{"formula": "Sc2Cr4Ni3C3", "sg": "C2/c", "xc": "r²SCAN", "m(Sc) [μ_B]": -0.06}
{"formula": "PtEuSbO6", "sg": "P-31c, No. 163", "xc": "r²SCAN", "m(Eu) [μ_B]": 6.05, "m(Pt) [μ_B]": -0.04, "m(O) [μ_B]": -0.03}
{"formula": "BaPuV2O8", "sg": "C2/m", "xc": "r²SCAN+U", "m(Pu) [μ_B]": 3.51}
{"formula": "ScNiRhGa", "sg": "F-43m", "xc": "r²SCAN", "m(Ni) [μ_B]": 0.43, "m(Rh) [μ_B]": 0.23}
{"formula": "Ce2BaK3O6", "sg": "C2/m, No. 12", "xc": "r²SCAN+U", "m(Ce) [μ_B]": 0.49}
{"formula": "Ni5Ca", "sg": "Imma, No. 74", "xc": "r²SCAN", "m(Ca) [μ_B]": -0.05}
{"formula": "FeMnP2", "sg": "Pmn2_1, No. 31", "xc": "r²SCAN", "m(Mn) [μ_B]": 2.34, "m(Fe) [μ_B]": -1.33}
{"formula": "Rh2Ni2Mo", "sg": "C2/m, No. 12", "xc": "r²SCAN", "m(Mo) [μ_B]": -0.04}
{"formula": "Cs2NiMnBr6", "sg": "R-3m", "xc": "r²SCAN+U+rVV10", "m(Mn) [μ_B]": 4.51}
{"formula": "Eu3AlVS7", "sg": "P63", "xc": "r²SCAN", "m(Eu) [μ_B]": 6.47, "m(V) [μ_B]": 1.54}
{"formula": "FeMnTiHf", "sg": "P4mm, No. 99", "xc": "r²SCAN", "m(Hf) [μ_B]": -0.45, "m(Ti) [μ_B]": -0.95, "m(Mn) [μ_B]": 3.19, "m(Fe) [μ_B]": 1.86}
{"formula": "GaCr5", "sg": "Cmmm, No. 65", "xc": "r²SCAN", "m(Ga) [μ_B]": -0.06}